{"compound": "Pt(CH3)3Cp adsorbed on Si-terminated PtSi(011) (axes b < a < c) precovered with 17.7 Pt per nm²", "system": "1.58 nm² of surface per periodic cell", "method": "rev-vdW-DF2", "shortest bond from adsorbate Pt to surface Pt [Å]": 2.81, "shortest bond from adsorbate C to surface Pt [Å]": 2.15, "longest Pt-C bond length within the adsorbate [Å]": 2.35, "longest C-C bond length within the adsorbate [Å]": 1.49}